DFT results

Q: What does LDA give for BaCaHf2O6 (Fm-3m) (remark: doubtful)?
A: The directionally averaged hole effective mass (harmonic mean) is 1.199 m₀.

Q: What does CHGNet 0.3.0 (machine-learned potential) give for FeBi6O12 (R-3)?
A: The polycrystalline shear modulus in the Voigt-Reuss-Hill approximation is 23.72 GPa, the Young's modulus (Voigt–Reuss–Hill average) is 56.15 GPa, the c11 is 108.5 GPa, the c12 is 52.33 GPa, the c13 is 7.21 GPa and the c33 is 19.92 GPa.

Task: estimate the TM result for Ge2PbC2 (Ima2).
Answer: electronic density of states near the Fermi level (within about 0.2 eV) 0.349 states/eV per atom

Task: estimate the TM result for Ca2Sr2SiGe (P-4m2) (at 3 GPa).
Answer: mean atomic volume 30.9 A^3/atom

Task: estimate the SevenNet-l3i5 (machine-learned potential) result for Tl2AgSb (Amm2) (at a pressure of 0.5 GPa).
Answer: mean atomic volume 29.5 A^3/atom

Task: estimate the MACE-MPA-0 (machine-learned potential) result for Ca2NiAu3Ga4 (P-4m2).
Answer: mean atomic volume 20.1 A^3/atom

Task: estimate the r2SCAN result for ZrScRu7 (Cm) (on the lattice of ZrScFe7).
Answer: ⟨d_NN⟩ 2.513 angstrom and avg. 1NN shell distance (Ru site) 2.646 angstrom

Task: estimate the r2SCAN result for Mg3N2 (P-3m1) (-1.5% biaxial strain in the (11-20) plane).
Answer: calculated E_g^dir 2.443 eV
Experimentally, unstrained Mg3N2 (anti-bixbyite, Ia-3) has a band gap of 2.8 eV.